Calculated properties

[PBEsol] Y₂S₂Se (Immm): enthalpy of formation = -2.07 eV per atom
[SevenNet-l3i5 (machine-learned potential)] RhNiAl₂ (P4/mmm): enthalpy of formation = -0.87 eV per atom
[SevenNet-l3i5 (machine-learned potential)] Sr₂GeS₄ (P2₁/m): enthalpy of formation = -1.41 eV per atom
[optB88-vdW] HfPt2Ni (P4/mmm): enthalpy of formation = -0.96 eV per atom
[optB88-vdW] RbCdYBr₆ (P312) (remark: doubtful: it relaxed to a cell whose proportions differ from the given one's by over 8%): enthalpy of formation = -1.90 eV per atom
[r²SCAN+D4] AgAl2Te3I (Cm) (remark: doubtful: it includes the strain energy of another functional's geometry): enthalpy of formation = -0.54 eV per atom
[PBEsol] Cd₄LaY (F4̄3m): enthalpy of formation = -0.33 eV per atom
[r2SCAN] InAl₂P₂As (Imm2): enthalpy of formation = -0.59 eV per atom
[HSE06] CdMgO₂ (P6₃/mmc): enthalpy of formation = -1.18 eV per atom
[WC] Hg₃MgS₂Se₂ (Cmm2) (remark: doubtful: it includes the strain energy of another functional's geometry): enthalpy of formation = -0.45 eV per atom
[MACE-MPA-0 (machine-learned potential)] Y4Ir2AgAuC2 (I4/mmm): enthalpy of formation = -0.63 eV per atom
[PET-OMat-S (machine-learned potential)] NbRh (P2/m): enthalpy of formation = -0.38 eV per atom
[LDA] CaPdGeSi₂ (I4mm): enthalpy of formation = -0.58 eV per atom
[LDA] ZrTiNSe (R3m): enthalpy of formation = -1.83 eV per atom
[SOGGA11] Sc₃As₂S (Immm): enthalpy of formation = -1.77 eV per atom
[HSE06] PbZnS₂ (R3̄m): enthalpy of formation = -0.55 eV per atom